Computed values

We ran r2SCAN on Sr2Fe(CN)2 [Ibam] and found that its a-axis electron effective mass is 0.98 m_0, its electron effective mass along the c axis is 4.3 m_0 and its electron m* (∥ b) is 6.2 m_0.

We ran r²SCAN+rVV10 on Tl3YSc2Te6 [C2/m] and found that its a-axis electron effective mass is 0.56 m_0, its electron m* (∥ b) is 0.65 m_0 and its effective electron mass along c* is 23 m_0.

We ran r2SCAN on Ba2Cu7(AsO4)6 [P-1] and found that its effective electron mass at 13° to the [1−10] direction is 14 m_0, its effective electron mass at 33° to the [111] direction is 22 m_0 and its effective electron mass at 11° to the [11−1] direction is 28 m_0.

We ran r2SCAN on Fr2PdF4 [P4/mmm] and found that its me* in the ab plane is 3.9 m_0 and its electron effective mass along the c axis is 18 m_0.

We ran r²SCAN+rVV10 on ZnSiSb2 [I-42d] and found that its me* in the ab plane is 0.26 m_0 and its electron effective mass along the c axis is 0.21 m_0.

We ran r²SCAN+rVV10 on C16H12N2O4PbS [P-1] and found that its electron effective mass at 3° from the b axis is 3.2 m_0 and its electron effective mass m* along a direction tilted 7° from the reciprocal axis a* is 8.5 m_0.

We ran r2SCAN on Cd4SeF6 [R-3m] and found that its me* in the ab plane is 0.22 m_0 and its electron effective mass along the c axis is 0.30 m_0.

When Cu4GeP8 [I41/a] is calculated with r2SCAN, the me* in the ab plane is 0.43 m_0 and the electron effective mass along the c axis is 0.30 m_0.

When Tl2CaO4 [Cmcm] is calculated with r2SCAN, the electron effective mass along the c axis is 0.16 m_0, the electron m* (∥ b) is 0.25 m_0 and the a-axis electron effective mass is 0.26 m_0.

We ran r²SCAN+rVV10 on Cs2SrZn2Se4 [C2/m] and found that its electron m* (∥ b) is 0.21 m_0, its electron effective mass m* along a direction tilted 9° from the reciprocal axis a* is 0.30 m_0 and its me* (9° from [001]) is 0.31 m_0.

We ran r²SCAN+rVV10 on Tl3PrNd2Se6 [C2/m] and found that its a-axis electron effective mass is 0.50 m_0, its electron m* (∥ b) is 0.51 m_0 and its effective electron mass along c* is 4.0 m_0.

We ran r2SCAN on K2Na2Nd4Nb2O13 [C2/c] and found that its electron effective mass along the c axis is 14 m_0 and its electron m* (∥ b) is 16 m_0.

When rhombohedral LaCuO3 is calculated with r2SCAN, the me* in the ab plane is 1.4 m_0 and the electron effective mass along the c axis is 1.1 m_0.

When HfO2 [Pbcn] is calculated with r2SCAN, the electron effective mass along the c axis is 0.76 m_0, the a-axis electron effective mass is 1.2 m_0 and the electron m* (∥ b) is 1.4 m_0.

We ran r²SCAN+rVV10 on C6H8N4 [Pna21] and found that its electron m* (∥ b) is 0.83 m_0, its a-axis electron effective mass is 4.5 m_0 and its electron effective mass along the c axis is 10 m_0.

When HgScF5 [Immm] is calculated with r²SCAN+rVV10, the electron effective mass along the c axis is 0.51 m_0, the a-axis electron effective mass is 0.81 m_0 and the electron m* (∥ b) is 0.95 m_0.